We ran MACE-MPA-0 (machine-learned potential) on HfZrTi2As2 (Cmmm) and found that its polycrystalline shear modulus in the Voigt-Reuss-Hill approximation is 79.50 GPa, its aggregate Young's modulus Y (VRH) is 204.9 GPa, its highest Γ-point phonon frequency of the simulation cell is 298.4 cm⁻¹, its energy difference ΔE with respect to the I4mm ordered configuration is -2.096 meV/atom, its isotropic Poisson ratio (VRH) is 0.289 and its aggregate compressional wave velocity VP is 5.701 km s⁻¹.
When Cd3Zn2Te5 (R3m) is calculated with SevenNet-l3i5 (machine-learned potential), the polycrystalline shear modulus in the Voigt-Reuss-Hill approximation is 14.29 GPa, the aggregate Young's modulus Y (VRH) is 37.99 GPa, the single-crystal elastic constant C11 is 59.56 GPa, the single-crystal elastic constant C12 is 27.33 GPa, the single-crystal elastic constant C13 is 23.11 GPa and the single-crystal elastic constant C33 is 67.70 GPa.
When InGaSe2 (P3m1) is calculated with MACE-MPA-0+D3(BJ) (machine-learned potential), the polycrystalline shear modulus in the Voigt-Reuss-Hill approximation is 18.28 GPa, the aggregate Young's modulus Y (VRH) is 45.83 GPa, the single-crystal elastic constant C11 is 76.31 GPa, the single-crystal elastic constant C12 is 26.90 GPa, the single-crystal elastic constant C13 is 10.24 GPa and the single-crystal elastic constant C33 is 45.79 GPa.
When MgPbSeTe (Pmm2) is calculated with PET-MAD-S 1.6 (machine-learned potential), the polycrystalline shear modulus in the Voigt-Reuss-Hill approximation is 17.45 GPa, the aggregate Young's modulus Y (VRH) is 44.44 GPa, the isotropic Poisson ratio (VRH) is 0.274, the aggregate compressional wave velocity VP is 3.089 km s⁻¹, the transverse elastic wave velocity in the polycrystal is 1.725 km s⁻¹ and the Debye temperature derived from elastic moduli is 182.0 K.
When Co2Fe3Ni2 (R3m) is calculated with SevenNet-l3i5 (machine-learned potential), the polycrystalline shear modulus in the Voigt-Reuss-Hill approximation is 99.20 GPa, the aggregate Young's modulus Y (VRH) is 265.1 GPa, the single-crystal elastic constant C11 is 443.4 GPa, the single-crystal elastic constant C12 is 192.3 GPa, the single-crystal elastic constant C13 is 150.1 GPa and the single-crystal elastic constant C33 is 557.0 GPa.
When Ag2AuGaF6 (C2/m) is calculated with r2SCAN, the polycrystalline shear modulus in the Voigt-Reuss-Hill approximation is 17.79 GPa, the aggregate Young's modulus Y (VRH) is 48.43 GPa, the isotropic Poisson ratio (VRH) is 0.361, the aggregate compressional wave velocity VP is 3.395 km s⁻¹ and the transverse elastic wave velocity in the polycrystal is 1.583 km s⁻¹.
We ran PET-OMat-S (machine-learned potential) on Li2HPSe4 (P1) and found that its polycrystalline shear modulus in the Voigt-Reuss-Hill approximation is 8.26 GPa, its aggregate Young's modulus Y (VRH) is 21.27 GPa, its isotropic Poisson ratio (VRH) is 0.288, its aggregate compressional wave velocity VP is 2.879 km s⁻¹, its transverse elastic wave velocity in the polycrystal is 1.572 km s⁻¹ and its Debye temperature derived from elastic moduli is 185.0 K.
When Zn6SSeTe4 (Cm) is calculated with Stillinger-Weber (force field), the polycrystalline shear modulus in the Voigt-Reuss-Hill approximation is 16.00 GPa, the aggregate Young's modulus Y (VRH) is 42.68 GPa, the isotropic Poisson ratio (VRH) is 0.334, the aggregate compressional wave velocity VP is 3.648 km s⁻¹, the transverse elastic wave velocity in the polycrystal is 1.821 km s⁻¹ and the Debye temperature derived from elastic moduli is 197.8 K.